First-principles data

| Formula | Functional | Remark | Reaction energy with each species adsorbed separately [eV] |
|---|---|---|---|
| ligand dissociation step Mo(cyclo[CCHCHCHCH])(ad) → cyclo[CCHCHCHCH](ad) + Mo(ad) on the Si-terminated (110) facet of Mo3Si | rev-vdW-DF2 | this method puts whole depositions too far uphill | 1.59 |